DFT results

BaCu2TiS4 (No. 23) (1.5 GPa) was studied in HSE, where its average electron effective mass equals 0.94 m₀.
Within r²SCAN, KNaTl2Cl8 (I-4) is found to have an average electron effective mass of 0.59 m₀.
Within r²SCAN, SrPdBi2O6 (No. 146) is found to have an average electron effective mass of 1.21 m₀.
Sc2Ga4AlInO12 (C2) (-2% uniaxial strain along [100]) was studied in r²SCAN, where its average electron effective mass equals 0.36 m₀.
Cs2KRbMg2Cd2Sb4 (No. 42) (+1.2% axial strain in the [100] direction) was studied in TASK, where its average electron effective mass equals 0.23 m₀.
LaSc3O6 (No. 44) was studied in GGA-PBEsol, where its average electron effective mass equals 1.68 m₀.
Within GFN1-xTB (tight binding), WSSe (No. 6) (+2.25% axial strain in the [001] direction) (remark: doubtful: it relaxed to a cell whose proportions differ from the given one's by over 8%) is found to have an average electron effective mass of 0.78 m₀.
Within DFT-LDA, Zn3STe2 (No. 1) is found to have an average electron effective mass of 0.09 m₀.